Computed values

bare NiAl(110) substrate compared with an amorphous Si₃N₄ substrate exposing 4.3 NH₂ and 4.3 NH sites per nm², initial uptake of MoF6 with no inhibitor, precursor supplied at 10 Pa; transition-state theory on rev-vdW-DF2//r2SCAN+rVV10 (no better than guessing on published processes) (remark: this method missed its lab check on sticking probabilities; first steps on ideal surfaces, not a film's selectivity; one patch of a glass that a learned potential made; the slab has a lower form; this approach missed its lab check on selectivity; uptake on NiAl(110) may be too high); log10 of the uptake rate on NiAl(110) over that on Si₃N₄ at 250 °C 2.2; log10 of the uptake rate on NiAl(110) over that on Si₃N₄ at 400 °C 2.9; log10 of the uptake rate on NiAl(110) over that on Si₃N₄ at 550 °C 3.3